Computed values

1. TaW (P-1): r²SCAN+rVV10 calculated energy band gap 0.0 eV
2. Ag2CuAl (P2/m): GGA-PBEsol DOS near EF (about ±0.4 eV) 0.289 states/eV per atom
3. Y2OBr2 (C2/m), 2D slab, thickness 1 layer: r²SCAN EA 4.2 eV
4. YZr2Cu9 (R-3m), neutral Y_Zr center, 36-atom simulation cell, with respect to the elemental phases: SevenNet-0 (machine-learned potential) defect formation enthalpy ΔHf -0.2 eV